{"formula": "36TiO2·16.3La2O3·27.9ZrO2·19.8WO3 glass", "xc": "r2SCAN", "remark": "a learned potential made the glass", "ε_s": 22.168}
{"formula": "amorphous Al34Ge31Si30Sr5 oxide", "xc": "r2SCAN+rVV10", "remark": "a learned potential made the glass", "density [g cm⁻³]": 3.237, "Young's modulus [GPa]": 75.421, "⟨CN_cation⟩": 4.362, "bond length averaged over all bonds [angstrom]": 1.813, "ΔE_f [eV atom⁻¹]": -2.636}
{"formula": "amorphous Sb25Ge7Te68", "xc": "r2SCAN+rVV10", "remark": "a learned potential made the glass; this method failed its lab check; its conductivities tend to be low", "κ at 300 K in the Allen-Feldman model [W/mK]": 0.156, "thermal diffusivity D at T = 300 K [mm²/s]": 0.135}
{"formula": "50SnO2·30GeO2·20ZnO glass", "xc": "r2SCAN+rVV10", "remark": "a learned potential made the glass", "300 K min. thermal conductivity (Cahill-Pohl) [W/mK]": 0.96, "Cahill–Pohl κ_min in the high-temperature limit [W/mK]": 1.1, "longitudinal sound velocity [km/s]": 5.02, "shear wave speed [km/s]": 2.70}